Simulation summary

1. triclinic AgBSe2 (P-1): r2SCAN+rVV10 (remark: doubtful: it includes the strain energy of another functional's geometry) E_form -0.05 eV atom⁻¹
2. monoclinic MoTa4Se10 (Cm), Nb_Ta (site 3 of 4), 1 in 12: r2SCAN+D3(BJ) lattice constant a 5.922 Å, lattice constant b 3.419 Å, length of lattice vector c 32.18 Å, average nearest-neighbor distance at the 6-coordinate dopant site 2.593 Å, lattice volume change on a per-atom basis -0.011 %
3. rhombohedral Zr3N4 (R-3m), (11-20) face, 8.5 Å film: HSE06 average distance from each atom to its closest neighbor 2.059 Å, extent of the slab's atomic coordinates along the surface normal 7.328 Å, shortest interatomic distance d_min 1.950 Å
4. tetragonal Sn2V (I4/mcm): HSEsol calculated band gap 0.00 eV